Simulation summary

Within r²SCAN+rVV10, MoO2Cl2 adsorbed on Cu(100)-c(2×2)-Cl (fourfold hollow sites) (in-plane cell area 1.01 nm²) is found to have a shortest distance from the molecule's Mo to the surface's Cl of 3.42 Å and a net Bader charge of the adsorbed molecule of -0.01 e.